Simulation summary

| formula | theory | Ru-Cl bond distance to the departing ligand in the reactant complex [Å] | total Wiberg-Mayer bond order to the leaving ligand | relaxed force constant (1/compliance constant) of the scissile bond [N/m] | net Bader charge on the leaving group in the reactant [e] | electronic bond dissociation energy without fragment relaxation [kJ mol⁻¹] |
|---|---|---|---|---|---|---|
| the gas-phase reaction RuCpCl(CO)2 → RuCp(CO)2 + Cl | PBE0-D3(BJ) | 2.374 | 0.53 | 181 | -0.56 | 336 |